DFT results

According to ωB97M-V//ωB97X-D3(BJ), the gas-phase WBr5···Al(CH3)3 adduct formed prior to ligand exchange to W(CH3)Br4 and Al(CH3)2Br (spin-1/2 state) (remark: not checked against measurements; strong spin-orbit coupling is left out) has a 298 K enthalpy referenced to the isolated reactants of -33.2 kJ/mol.